According to r2SCAN+rVV10 with independent particles and HSE06's gap, where absorption reaches 1 per μm, tetragonal Rb2RhCl4F (P4/mmm, no. 123) (remark: by direct transitions alone, 1.32 eV above the indirect gap) has a photon energy at which absorption reaches 1 per μm of 3.48 eV.

According to r2SCAN+rVV10 with independent particles and HSE06's gap, where absorption reaches 1 per μm, tetragonal Ag2HgF4 (P43212, no. 96) (remark: 0.55 eV above the gap) has a photon energy at which absorption reaches 1 per μm of 2.17 eV.

According to an independent-particle absorption spectrum (r2SCAN+D4, shifted to HSE06's gap), trigonal ordered Hf0.5Ti0.5S2 (P-3m1, no. 164) (remark: by direct transitions alone, 0.16 eV above the indirect gap) has a photon energy at which absorption reaches 1 per μm of 1.36 eV.

At the r2SCAN with independent particles and HSE06's gap, where absorption reaches 1 per μm level, triclinic Hg2W2O7 (P-1, no. 2) shows a photon energy at which absorption reaches 1 per μm of 3.58 eV.

At the r2SCAN+rVV10 with independent particles and HSE06's gap, where absorption reaches 1 per μm level, rhombohedral TlBiS2 (R3m, no. 160) (gap: HSE06, wavelength: 589, thickness: 500) shows a photon energy at which absorption reaches 1 per μm of 1.56 eV.

According to r2SCAN+rVV10 with independent particles and r2SCAN+rVV10's gap, where absorption reaches 1 per μm, orthorhombic K2NaInP2 (Ibam, no. 72) has a photon energy at which absorption reaches 1 per μm of 1.75 eV.

At the r2SCAN+rVV10 with independent particles and r2SCAN+rVV10's gap, where absorption reaches 1 per μm level, orthorhombic GaTeI (Pnnm, no. 58) (gap: own, wavelength: 589, thickness: 500) shows a photon energy at which absorption reaches 1 per μm of 2.03 eV.

At the an independent-particle absorption spectrum (r2SCAN, shifted to HSE06's gap) level, monoclinic AsSeBr (P21/m, no. 11) (remark: by direct transitions alone, 0.12 eV above the indirect gap) shows a photon energy at which absorption reaches 1 per μm of 1.74 eV.

According to r2SCAN+rVV10 with independent particles and HSE06's gap, where absorption reaches 1 per μm, triclinic SiP2OF2 (P-1, no. 2) (remark: by direct transitions alone, 0.10 eV above the indirect gap) has a photon energy at which absorption reaches 1 per μm of 1.52 eV.

At the an independent-particle absorption spectrum (r2SCAN+rVV10, shifted to HSE06's gap) level, β-SnF2 (remark: by direct transitions alone, 0.64 eV above the indirect gap) shows a photon energy at which absorption reaches 1 per μm of 4.87 eV.

At the r2SCAN with independent particles and HSE06's gap, where absorption reaches 1 per μm level, orthorhombic NaCu3O2 (Ibam, no. 72) shows a photon energy at which absorption reaches 1 per μm of 2.45 eV.

At the r2SCAN+rVV10 with independent particles and HSE06's gap, where absorption reaches 1 per μm level, trigonal Mg2MoTe2Cl4 (P3m1, no. 156) shows a photon energy at which absorption reaches 1 per μm of 1.38 eV.